{"formula": "Ti2TaMoGeSi", "sg": "Pm", "case": "+3.6% shear strain between [001] and [010]", "xc": "r²SCAN", "electronic density of states near the Fermi level (within about 0.4 eV) [states/eV per atom]": 0.657, "strain energy per atom [meV/atom]": 9.017, "tangential stress [GPa]": 4.950}
{"formula": "Cu2As2O7", "sg": "C2/m", "case": "+1.6% axial strain along [001] at fixed cross-section", "xc": "GGA-PBEsol", "electronic density of states near the Fermi level (within about 0.4 eV) [states/eV per atom]": 0.244, "spin polarization P close to the Fermi level [%]": 1.59, "max. atomic spin moment ms [μ_B]": 0.551, "strain energy per atom [meV/atom]": 0.841, "axial stress under uniaxial loading (tensile positive) [GPa]": 1.776}
{"formula": "Al2Ag2NiRhTi2", "sg": "P4mm", "xc": "HSE", "electronic density of states near the Fermi level (within about 0.4 eV) [states/eV per atom]": 0.322}
{"formula": "BiSc4Se3", "sg": "Fmmm", "xc": "LDA", "electronic density of states near the Fermi level (within about 0.4 eV) [states/eV per atom]": 0.618}
{"formula": "TaVPt2Se8", "sg": "P-1", "xc": "SCAN+rVV10", "electronic density of states near the Fermi level (within about 0.4 eV) [states/eV per atom]": 0.329, "spin polarization P close to the Fermi level [%]": 50.50, "max. atomic spin moment ms [μ_B]": 1.826}
{"formula": "Sr4In2Zn6Sn3Ge5", "sg": "Fmm2", "case": "-1.5% biaxial strain in the (001) plane", "xc": "GGA-PBEsol", "remark": "doubtful", "electronic density of states near the Fermi level (within about 0.4 eV) [states/eV per atom]": 0.217}
{"formula": "Co2La2Mg", "sg": "Cmmm", "case": "(001)-layered antiferromagnetic order", "xc": "r²SCAN", "electronic density of states near the Fermi level (within about 0.4 eV) [states/eV per atom]": 0.735, "max. atomic spin moment ms [μ_B]": 1.473}
{"formula": "InSb", "sg": "Cmcm", "case": "at a pressure of 2 GPa", "xc": "AM05", "electronic density of states near the Fermi level (within about 0.4 eV) [states/eV per atom]": 0.377}
{"formula": "Pb5Se6", "sg": "C2/m", "case": "on the lattice of Sn5Se6", "xc": "GGA-PBEsol", "electronic density of states near the Fermi level (within about 0.4 eV) [states/eV per atom]": 0.501}
{"formula": "Fe2NbBa3S9", "sg": "P-3m1", "case": "at a pressure of 2 GPa", "xc": "HSE", "electronic density of states near the Fermi level (within about 0.4 eV) [states/eV per atom]": 0.262, "spin polarization P close to the Fermi level [%]": 5.32, "max. atomic spin moment ms [μ_B]": 3.907}
{"formula": "AuPd2Te6", "sg": "P-31c", "xc": "WC", "electronic density of states near the Fermi level (within about 0.4 eV) [states/eV per atom]": 0.526}
{"formula": "Fe8PtPdCo2", "sg": "C2/m", "xc": "LDA", "electronic density of states near the Fermi level (within about 0.4 eV) [states/eV per atom]": 1.068, "spin polarization P close to the Fermi level [%]": -38.11, "max. atomic spin moment ms [μ_B]": 2.608}
{"formula": "Ta2Ir5RuGe4", "sg": "I4/mmm", "case": "+0.8% biaxial strain in the (001) plane", "xc": "GGA-PBEsol", "electronic density of states near the Fermi level (within about 0.4 eV) [states/eV per atom]": 0.489, "strain energy per atom [meV/atom]": 2.602, "mean biaxial stress (tension positive) [GPa]": 3.423}
{"formula": "Pt5SSe8Te", "sg": "P3m1", "case": "+1.5% isotropic strain within the (0001) plane", "xc": "GFN1-xTB (tight binding)", "electronic density of states near the Fermi level (within about 0.4 eV) [states/eV per atom]": 0.341}
{"formula": "PbAg2Se3", "sg": "Cmc21", "xc": "r²SCAN", "electronic density of states near the Fermi level (within about 0.4 eV) [states/eV per atom]": 0.421}
{"formula": "Ta2As2SO", "sg": "P-1", "xc": "r²SCAN", "electronic density of states near the Fermi level (within about 0.4 eV) [states/eV per atom]": 0.347}
{"formula": "Sn2CuSb3", "sg": "Cm", "case": "-0.5% isotropic strain within the (001) plane", "xc": "GGA-PBEsol", "electronic density of states near the Fermi level (within about 0.4 eV) [states/eV per atom]": 0.235, "strain energy per atom [meV/atom]": 0.520, "mean biaxial stress (tension positive) [GPa]": -0.480}
{"formula": "C12H12I4CuN2", "sg": "P-1", "xc": "r2SCAN+D3(BJ)-ATM", "remark": "doubtful: a missing or small moment may come from starting with too little spin, or none", "electronic density of states near the Fermi level (within about 0.4 eV) [states/eV per atom]": 0.108}
{"formula": "Pt4Cr", "sg": "P-1", "xc": "PBEsol+SOC", "electronic density of states near the Fermi level (within about 0.4 eV) [states/eV per atom]": 1.169, "max. atomic spin moment ms [μ_B]": 2.289, "largest magnitude of the atomic orbital moment μL [μ_B]": 0.124}
{"formula": "WBaO3", "sg": "Pm-3m", "case": "in the unit cell of SrWO3", "xc": "GGA-PBEsol", "electronic density of states near the Fermi level (within about 0.4 eV) [states/eV per atom]": 0.312}
{"formula": "Ni8Al2P", "sg": "Immm", "case": "+1.2% uniaxial strain along [100]", "xc": "r²SCAN", "electronic density of states near the Fermi level (within about 0.4 eV) [states/eV per atom]": 0.703, "strain energy per atom [meV/atom]": 1.350, "axial stress under uniaxial loading (tensile positive) [GPa]": 3.359}
{"formula": "SnTe2", "sg": "Pa-3", "case": "+3% isotropic strain within the (111) plane", "xc": "AM05", "remark": "doubtful", "electronic density of states near the Fermi level (within about 0.4 eV) [states/eV per atom]": 0.519}
{"formula": "Sc6SnGeS4", "sg": "C2/m", "case": "-2% uniaxial strain along [010]", "xc": "GGA-PBEsol", "electronic density of states near the Fermi level (within about 0.4 eV) [states/eV per atom]": 0.580, "strain energy per atom [meV/atom]": 0.893, "axial stress under uniaxial loading (tensile positive) [GPa]": -0.557}
{"formula": "MoV2S8", "sg": "Cmm2", "xc": "OFR2", "electronic density of states near the Fermi level (within about 0.4 eV) [states/eV per atom]": 0.363}
{"formula": "Sc3GeN2", "sg": "P63/mmc", "case": "at a pressure of 6 GPa", "xc": "AM05", "electronic density of states near the Fermi level (within about 0.4 eV) [states/eV per atom]": 0.196}
{"formula": "CoMo5Nb6", "sg": "Immm", "xc": "SOGGA11", "electronic density of states near the Fermi level (within about 0.4 eV) [states/eV per atom]": 0.696}
{"formula": "Cu2CaO3", "sg": "Pmmn", "case": "[100] axis strained uniaxially by -3%", "xc": "LAK", "electronic density of states near the Fermi level (within about 0.4 eV) [states/eV per atom]": 0.285}
{"formula": "BiSn2Ag6Pd3", "sg": "P3m1", "xc": "GGA-PBEsol", "electronic density of states near the Fermi level (within about 0.4 eV) [states/eV per atom]": 0.314}
{"formula": "Au4YLa3Si4", "sg": "C2/m", "xc": "HSE", "electronic density of states near the Fermi level (within about 0.4 eV) [states/eV per atom]": 0.348}
{"formula": "TaZr2Ru4Ge2Si2", "sg": "Immm", "xc": "r²SCAN", "electronic density of states near the Fermi level (within about 0.4 eV) [states/eV per atom]": 0.506}
{"formula": "InSb4Te7", "sg": "P-3m1", "case": "under biaxial strain of +1.6% in the (0001) plane, other dimensions fixed", "xc": "r2SCAN+D3(BJ)", "electronic density of states near the Fermi level (within about 0.4 eV) [states/eV per atom]": 0.244, "strain energy per atom [meV/atom]": 4.721, "mean biaxial stress (tension positive) [GPa]": 1.373}
{"formula": "Mn3FePt2Ni6", "sg": "Pmm2", "xc": "GGA-PBEsol", "electronic density of states near the Fermi level (within about 0.4 eV) [states/eV per atom]": 1.063, "spin polarization P close to the Fermi level [%]": 14.49, "max. atomic spin moment ms [μ_B]": 3.291}